First-principles data

Li1 N6 Na1 Si4 (#8) | DFT (PBEsol) | mean clamped-ion dielectric constant: 4.268 | polarization-averaged long-wavelength refractive index: 2.066
SnGe2SeTe2 (P3m1) | PET-OMAD-S (machine-learned potential) | C44: 35.75 GPa | ν (Hill average): 0.235 | polycrystalline P-wave velocity: 3.416 km/s | polycrystalline transverse sound velocity: 2.011 km/s | Debye temperature from elastic constants: 223.2 K
ordered Hf0.5Ti0.5C (#166), silver dopant on a titanium site (AgTi), 1 in 7 | PET-OMat-S (machine-learned potential) | ΔE_sub: 6.53 eV
MoPI (P63mc), sheet, 1 layer | DFT-LDA (remark: doubtful: it includes the strain energy of another functional's geometry) | heat of formation: -0.02 eV per atom
ordered Ge0.25Sn0.75O2 (#143) | DFT (PBEsol) (remark: doubtful: it includes the strain energy of another functional's geometry) | heat of formation: -1.37 eV per atom
Cr1 Mo1 O12 Te1 W1 (#75) | DFT (PBEsol) | density ρ: 5.371 g/cm³ | average nearest-neighbor distance ⟨d_NN⟩: 1.811 Å | a-axis length: 5.115 Å | c-axis length: 7.698 Å | average nearest-neighbor distance around Mo (CN = 6): 1.916 Å | average nearest-neighbor distance around Cr (CN = 6): 1.833 Å
S1 Se1 Sn1, neutral tin vacancy (VSn) in a sheet, under +2.4% of biaxial strain in its plane, 36-atom cell, from the pure elements | DFT (PBEsol) | E_f: 4.67 eV
(010)-oriented Hf1 N2 Ti1 Zr2 surface (#38), 15.4 Å film | vdW-DF-C09 | electronic density of states near the Fermi level (within about 0.2 eV): 0.739 states/eV per atom
Y2Ru2O7 (Fd-3m), neutral O vacancy (next to 4 Y), 44-atom cell, from the pure elements | MACE-MPA-0 (machine-learned potential) | E_f: 5.77 eV
(11-20)-oriented ordered Ga0.8Al0.2Sb surface (#160), 4.3 Å film | DFT (PBEsol) | ionisation energy: 4.88 eV
SnSi3 (Cmcm) | r2SCAN meta-GGA | a-axis length: 8.095 Å | length of lattice vector b: 11.47 Å | c-axis length: 4.031 Å | density ρ: 3.600 g/cm³ | average nearest-neighbor distance ⟨d_NN⟩: 2.402 Å | d_min (non-H atoms only): 2.348 Å
Ga1 Ge2 Sb1 Se3 Te2 (#156) | rVV10 | V/N: 26.9 Å³/atom